First-principles data

θ-Al<sub>2</sub>O<sub>3</sub>, interstitial Zn (Zn<sub>i</sub>) diffusion, path: the lowest for long-range travel along one line, charge +2 by HSE (remark: not checked against measurements) => lowest principal value of the saddle's elastic dipole less the ground state's orientation average (positive if it expands the crystal) -19.4 eV, middle principal value of the saddle's elastic dipole less the ground state's orientation average (positive if it expands the crystal) 0.3 eV, highest principal value of the saddle's elastic dipole less the ground state's orientation average (positive if it expands the crystal) 12.4 eV
CuAu-I ordered InGaAs2 in P-4m2, Pt migration by the interstitial mechanism, an ordered alloy, path: the lowest for long-range travel, charge 0 by r²SCAN (remark: a rival form or path lies close; not checked against measurements) => lowest principal value of the saddle's elastic dipole less the ground state's orientation average (positive if it expands the crystal) -4.2 eV, middle principal value of the saddle's elastic dipole less the ground state's orientation average (positive if it expands the crystal) -0.4 eV, highest principal value of the saddle's elastic dipole less the ground state's orientation average (positive if it expands the crystal) 3.7 eV
zincblende GaP in No. 216, interstitial Mo (Mo<sub>i</sub>) diffusion, path: the lowest for long-range travel, charge 0 by HSE (remark: a change of spin could lower the barrier; not checked against measurements) => lowest principal value of the saddle's elastic dipole less the ground state's orientation average (positive if it expands the crystal) 3.8 eV, middle principal value of the saddle's elastic dipole less the ground state's orientation average (positive if it expands the crystal) 12.0 eV, highest principal value of the saddle's elastic dipole less the ground state's orientation average (positive if it expands the crystal) 13.0 eV
bixbyite In<sub>2</sub>O<sub>3</sub> in No. 206, interstitial Cr (Cr<sub>i</sub>) diffusion, path: the lowest for long-range travel, charge +3 by HSE (remark: depends on the cell's size; a rival form or path lies close; the supercell may bias an open shell's anisotropy; not checked against measurements) => lowest principal value of the saddle's elastic dipole less the ground state's orientation average (positive if it expands the crystal) -9.8 eV, middle principal value of the saddle's elastic dipole less the ground state's orientation average (positive if it expands the crystal) 11.8 eV, highest principal value of the saddle's elastic dipole less the ground state's orientation average (positive if it expands the crystal) 15.8 eV
diamond (C), interstitial vanadium diffusion, path: the lowest for long-range travel, charge +1 by GGA-PBEsol (remark: the same calculation in r2SCAN missed its lab check) => lowest principal value of the saddle's elastic dipole less the ground state's orientation average (positive if it expands the crystal) -43.4 eV, middle principal value of the saddle's elastic dipole less the ground state's orientation average (positive if it expands the crystal) 23.8 eV, highest principal value of the saddle's elastic dipole less the ground state's orientation average (positive if it expands the crystal) 23.8 eV
cubic TaC, Cu–vacancy pair moving on the Ta sublattice, path: the lowest for long-range travel by RPBE (remark: a rival form or path lies close; not checked against measurements) => lowest principal value of the saddle's elastic dipole less the ground state's orientation average (positive if it expands the crystal) 5.5 eV, middle principal value of the saddle's elastic dipole less the ground state's orientation average (positive if it expands the crystal) 12.2 eV, highest principal value of the saddle's elastic dipole less the ground state's orientation average (positive if it expands the crystal) 26.9 eV
beta-SiC, interstitial Mn (Mn<sub>i</sub>) diffusion, path: the lowest for long-range travel, charge +1 by GGA-PBEsol (remark: a change of spin could lower the barrier; not checked against measurements) => lowest principal value of the saddle's elastic dipole less the ground state's orientation average (positive if it expands the crystal) -2.9 eV, middle principal value of the saddle's elastic dipole less the ground state's orientation average (positive if it expands the crystal) 8.8 eV, highest principal value of the saddle's elastic dipole less the ground state's orientation average (positive if it expands the crystal) 24.8 eV